Calculated properties

monoclinic magnesium gallium telluride MgGa2Te4(10-1) (Pc) was studied in r2SCAN, where its surface energy per unit area equals 0.37 J/m2.